{"compound": "rhombohedral Rb₂Li₂AsBr", "space_group": "R3m", "method": "PET-MAD-S 1.6 (machine-learned potential)", "mean atomic volume [Å3/atom]": 38.0}
{"compound": "rhombohedral ordered GaP₀.₅Sb₀.₅", "space_group": "R3m", "method": "GGA-PBE", "ρ_calc [g/cm³]": 4.785, "mean NN distance [Å]": 2.467, "a-axis lattice constant [Å]": 4.149, "c lattice constant [Å]": 20.40, "mean distance d_avg of the 4 nearest atoms from the Sb site [Å]": 2.625}
{"compound": "tetragonal iron diantimonide", "space_group": "I4/mcm", "method": "PET-OMat-S (machine-learned potential)", "remark": "not the ground state", "E_form [eV atom⁻¹]": 0.15, "expt.": "FeSb2 (Pnnm): formation enthalpy -15.1 kJ/mol (298 K)"}
{"compound": "orthorhombic intermetallic LaMnCo", "space_group": "Imma", "system": "(001) biaxial strain, ε_∥ = +3%, ε_⊥ = 0", "method": "GGA-PBE", "magnetization M [μ_B/atom]": 1.14}
{"compound": "HfSi2O6", "space_group": "C222", "method": "rSCAN", "mean atomic volume [Å3/atom]": 16.7}
{"compound": "tetragonal MgInCH", "space_group": "P4/mmm", "method": "SevenNet-l3i5 (machine-learned potential)", "E_form [eV atom⁻¹]": 0.53}
{"compound": "monoclinic ordered TiSi₀.₅Ge₀.₅", "space_group": "P2/m", "system": "-3.6% [100] uniaxial strain, lateral dimensions fixed", "method": "PET-OMat-S (machine-learned potential)", "lowest optical phonon frequency at Γ (imaginary shown as negative) [1/cm]": 102.0}
{"compound": "trigonal intermetallic Co₃PdPt₂", "space_group": "P3m1", "system": "in the Co₃PdNi₂ lattice", "method": "GGA-PBEsol", "spin polarisation near the Fermi level [%]": -48.79, "largest atomic spin magnetic moment [μ_B]": 1.854}